r²SCAN+SOC gives SnRhBaGe2 (space group I4mm) a volume per atom of 23.0 Å^3/atom.

PET-OMAD-S (machine-learned potential) gives ZnCdMgO3 (space group P2_1/m) a volume per atom of 10.7 Å^3/atom.

PET-MAD-S 1.6 (machine-learned potential) gives ordered Sc0.25Ga0.25Al0.5N (space group P-42m) a volume per atom of 11.6 Å^3/atom.

DFT-PBEsol gives Al4NAs3 (space group Amm2) a volume per atom of 19.1 Å^3/atom.